Calculated properties

crystal; system; theory; remark; tensile (+) or compressive (−) surface stress along the cell's 5.09 Å axis [N/m]; in-plane surface stress normal to the 5.09 Å lattice vector (positive = tensile) [N/m]; absolute off-diagonal component of the surface stress tensor, with one axis along the 5.09 Å cell edge [N/m]
substrate-free HfO2 film 8 cation layers thick, cut parallel to the (011) plane of the monoclinic P21/c crystal; surface excess of 3 O per 37 Å² on each side, as peroxo species; r²SCAN+rVV10; not checked against measurements; -1.72; 1.18; 0.72